First-principles data

ordered Zn0.5Cd0.5O (P-4m2, No. 115) by PET-MAD-S 1.6 (machine-learned potential) => energy of mixing from ZnO and CdO in the F-43m structure 18.08 meV/atom